DFT results

The (010) face of InSnV6 [Amm2] was studied in r2SCAN meta-GGA, where its surface energy γ equals 1.93 J m-2. Within r2SCAN+rVV10, the (120) face of HgLi2Se4Sn [Pmn2_1] is found to have a surface energy γ of 0.32 J m-2. The (10-14) surface of MgTi4Mn2 [R-3m] was studied in r2SCAN meta-GGA, where its surface energy γ equals 1.69 J m-2. The (311) surface of NaBaAlTeO6 [F-43m] was studied in r2SCAN meta-GGA (remark: may be polar), where its surface energy γ equals 1.06 J m-2. Within r2SCAN meta-GGA, the (210) face of AsNiSc [F-43m] (no spin) is found to have a surface energy γ of 1.75 J m-2. The (001) face of Ni9Sn [P4/mmm] was studied in GGA-PBEsol, where its surface energy γ equals 1.92 J m-2. The (100) face of SbSr2 [I4/mmm] was studied in r2SCAN+rVV10, where its surface energy γ equals 0.63 J m-2. Within r2SCAN meta-GGA, the (130) face of Ge3N4 [Imma] is found to have a surface energy γ of 1.79 J m-2. Within r2SCAN meta-GGA, the (11-20) face of CrF6In [R-3] is found to have a surface energy γ of 0.99 J m-2. Within r2SCAN meta-GGA, the (10-17) face of BeCrN2 [R3m] (no spin) (remark: may be polar) is found to have a surface energy γ of 2.53 J m-2. Within r2SCAN meta-GGA, the (111) face of B2 RuV [Pm-3m] is found to have a surface energy γ of 2.79 J m-2. The (111) face of MoV [Fd-3m] was studied in r2SCAN meta-GGA, where its surface energy γ equals 3.17 J m-2. Within r2SCAN meta-GGA, the (10-10) face of Fe8Hf3Ta [P3m1] is found to have a surface energy γ of 2.61 J m-2. The (011) face of K2Mo3Na2O12V [Fmmm] was studied in r2SCAN meta-GGA (remark: perhaps lowered by a distortion), where its surface energy γ equals 0.66 J m-2. The (210) surface of RbLu(NO3)4 [P-421c] was studied in r2SCAN meta-GGA, where its surface energy γ equals 0.12 J m-2. The (103) face of AgOSbTh [P4/nmm] was studied in r2SCAN meta-GGA, where its surface energy γ equals 0.92 J m-2.